First-principles data

* clean h-La2O3(0001) surface, F atom (bonded to 4 La of the surface) of reacted MoF6 (split into F5MoO (with O from the slab, on La) and F (on La)), coverage 0.83 × 10¹⁴ cm⁻²: r2SCAN on r2SCAN+rVV10 geometries (remark: other products may be lower) ground-state Bader charge of F -0.82 e
* clean GaAs(110) slab, F atom (bonded to C; F-C 1.40 Å; one of 2 alike) of intact adsorbed hexafluorobutadiene, coverage 0.74 × 10¹⁴ cm⁻²: r2SCAN on r2SCAN+rVV10 geometries ground-state Bader charge of F -0.68 e, final-state partial charge on F from Bader analysis, including the charge of the core hole 0.02 e, change in adsorbate Bader electron population from the ground state to the core-hole state (overestimates electron transfer) 0.26, full span of initial-state F 1s XPS shifts within the set of like atoms (highest − lowest) 0.06 eV